First-principles data

Calculations on RuPtS4 (space group Cmmm) with SCAN yield a density of states within about 0.2 eV of the Fermi energy of 0.811 states/eV per atom.
With rev-vdW-DF2, we obtain for Cu2SeCl2 (space group Pmmm) a density of states within about 0.2 eV of the Fermi energy of 0.789 states/eV per atom.
Calculations on CoCu (space group C2/m) (+3.38% shear strain between [001] and [010]) with PBE yield a density of states within about 0.2 eV of the Fermi energy of 0.989 states/eV per atom, a mean Fermi speed of 2.603 10⁵ m/s, a spin polarization P close to the Fermi level of -65.51 %, a maximum local spin moment of 1.596 μB, an energy difference ΔE with respect to the unstrained lattice of 2.854 meV per atom and a τ_shear of 2.308 GPa.
Calculations on NbSnS4 (space group C2/m) with PBE+D3(BJ) yield a density of states within about 0.2 eV of the Fermi energy of 0.411 states/eV per atom.